With GGA-PBEsol, we obtain for cubic LaAuSn in F-43m a calculated bandgap energy of 0.23 eV.

With GGA-PBEsol, we obtain for the (100) tetragonal SrFeCoSi2 surface in I-4m2 (film thickness 7.9 Å) a calculated bandgap energy of 0.00 eV.

Calculations on the (10-10) hexagonal La3Ir2PtSn3 surface in P-62m (film thickness 19.4 Å) with HSE yield a calculated bandgap energy of 0.00 eV.

With GGA-PBEsol, we obtain for the (001) surface of IrAg2Zn8 in Immm (11.3 Å film) a calculated bandgap energy of 0.00 eV.

With HISS, we obtain for a sheet of monoclinic PtTa2Se6 in C2/m (1-layer-thick film) a calculated bandgap energy of 0.00 eV.

Calculations on Ta2Ti3Nb4 in Fmmm with GGA-PBEsol yield a calculated bandgap energy of 0.00 eV.

With HISS, we obtain for the (11-20) trigonal Sr6Pt2Au surface in P-31m (film thickness 11.1 Å) a calculated bandgap energy of 0.00 eV.

With GGA-PBEsol, we obtain for the (110) cubic Ca2AuBi surface in Fm-3m (film thickness 7.9 Å) a calculated bandgap energy of 0.00 eV.

With LDA, we obtain for a sheet of CoPtSe4 in C2/m (2 layers) a calculated bandgap energy of 0.00 eV.

With HSE, we obtain for the (110) tetragonal NbPdGa surface in I4mm (film thickness 10.2 Å) a calculated bandgap energy of 0.00 eV.

With GGA-PBEsol, we obtain for the (10-10) trigonal Ag2Cr2TiSe6 surface in P-31m (film thickness 16.3 Å) a calculated bandgap energy of 0.00 eV.

With HISS, we obtain for the (100) surface of RbCl2 in I4/mmm (11.2 Å film) a calculated bandgap energy of 4.09 eV.